Calculations on a single Mg adatom at a close-packed step of Rh(100) with DFT (PBEsol) yield a closest Rh contact distance at the base of the step of 2.67 angstrom, an atoms-in-molecules (Bader) charge at the step foot of 1.37 e and an absolute Hirshfeld spin magnetic moment at the base of the step of 0.00 μB.